Na3AlF6 (P-31c) was studied in r²SCAN+rVV10, where its low-frequency dielectric constant equals 4.3. Measurements on Na3AlF6 (P21/c) find a static permittivity of 6 (bulk value).
Within r²SCAN with independent particles and HSE06's gap, NaMg2TcN4 (Pmn21) is found to have a high-frequency dielectric constant ε∞ in the independent-particle approximation of 5.55, an Abbe value of 9.3, a spread of the absorption onset energy E_onset between polarisations of 0.04 eV, a theoretical maximum solar cell efficiency for a film 500 nm thick of 3.5 % and an optical absorption coefficient α at 589 nm of 0.00 per μm.